First-principles data

Task: estimate the DFT (LDA) result for polar orthorhombic Hf0.5Zr0.5O2 (space group 29) with cation-site Sc at 6.25% and compensating O vacancies on 1.56% of the O sublattice (+3% biaxial strain relative to the polar phase's (111) plane, lowest-energy orientation for this phase, one Hf15Zr15Sc2O63 SQS cell) (remark: not checked against measurements).
Answer: shortest edge length of the pseudo-cubic unit cell 5.055 Å, intermediate pseudo-cubic cell parameter 5.075 Å and max(apc, bpc, cpc) 5.244 Å